Simulation summary

* Cu4CdZnGe2O8 (space group P2/c): HSEsol volume 11.4 Å³ per atom
* Sc<sub>23</sub>SnSe<sub>24</sub>S<sub>24</sub> (space group P-1): r2SCAN meta-GGA volume 21.6 Å³ per atom
* Be<sub>3</sub>AlN<sub>3</sub> (space group R-3): r2SCAN meta-GGA volume 7.3 Å³ per atom
* Ba<sub>2</sub>LaCu<sub>4</sub> (space group R-3m): r2SCAN+rVV10 volume 28.3 Å³ per atom